## Al (aluminium) (space group Fm3̄m, #225), cleavage through a sheet of Bi on Al sites in the (111) plane, bismuth sheet concentration 3.63/nm², equivalent to 1 in every 4 primitive planar cells, neutral supercell, split at an interlayer distance of 2.30 Å
r2SCAN+rVV10 on r2SCAN geometries results
remark: not checked against measurements; the guests' form in the crystal is probably only metastable
W_sep(with Bi) − W_sep(pure) per Bi atom for rigid cleavage: -1.08 eV
critical stress σ_c for rigid cleavage, estimated at the r²SCAN peak-stress opening: 8.53 GPa
relative change in peak traction compared with the pure crystal, estimated at the r2SCAN peak opening: -39.1 %

## Si (elemental silicon) (space group Fd3̄m, #227), cleavage through a sheet of Bi on Si sites in the (111) plane, bismuth sheet concentration 1.95/nm², equivalent to 1 in every 4 primitive planar cells, neutral supercell, split at an interlayer distance of 2.36 Å
PBEsol on rescaled r2SCAN geometries results
remark: not checked against measurements; may be of another magnetic state
W_sep(with Bi) − W_sep(pure) per Bi atom for rigid cleavage: -1.67 eV
critical stress σ_c for rigid cleavage, estimated at the r²SCAN peak-stress opening: 18.3 GPa
relative change in peak traction compared with the pure crystal, estimated at the r2SCAN peak opening: -14.6 %

## Cu (copper) (space group Fm3̄m, #225), cleavage through a sheet of Bi on Cu sites in the (111) plane, bismuth sheet concentration 4.52/nm², equivalent to 1 in every 4 primitive planar cells, neutral supercell, split at an interlayer distance of 2.06 Å
RPBE on rescaled r2SCAN geometries results
remark: not checked against measurements; the guests by themselves already part the crystal
W_sep(with Bi) − W_sep(pure) per Bi atom for rigid cleavage: -2.41 eV
critical stress σ_c for rigid cleavage, estimated at the r²SCAN peak-stress opening: 4.57 GPa
relative change in peak traction compared with the pure crystal, estimated at the r2SCAN peak opening: -73.6 %